We ran DFT (r2SCAN) on B2 C1 Ir2 Np1 in I4/mmm and found that its computed Eg (with SOC) is 0.00 eV.
When Al1 In3 Na4 S8 in R-3m is calculated with hybrid DFT (HSE06), the computed Eg (with SOC) is 2.73 eV.